Simulation summary

the reaction MoOCl4* → MoOCl3* + Cl* on Mo(321) precovered with 5.4 Al per nm² (1.11 nm² cell) was studied in harmonic transition-state theory on optB88-vdW//rev-vdW-DF2 (remark: the same calculation in rev-vdW-DF2 missed its lab check on clean surfaces' barriers; may be too fast, as any rise to the separated fragments isn't counted), where its base-10 logarithm of the reactive sticking coefficient at 300 °C equals 0.0.